Calculated properties

crystal & system & theory & remark & energy of the initial state relative to the neutral dangling bond alone, H2 in the gas and a hole at the valence edge of 4H-SiC [eV] & energy of the transition state relative to the neutral dangling bond alone, H2 in the gas and a hole at the valence edge of 4H-SiC [eV] & energy of the final state relative to the neutral dangling bond alone, H2 in the gas and a hole at the valence edge of 4H-SiC [eV] \\
\hline
Si dangling bond backed by two C and one N near the nitrided SiO₂/4H-SiC(112̄0) interface & 0.6 Å into the 4H-SiC from interface 1, total charge +1, reaction: Si-H + H on an anion → bare Si + H2 & HSE06 & one path at one site in one model; this method missed its lab check & -3.27 & -1.15 & -1.55 \\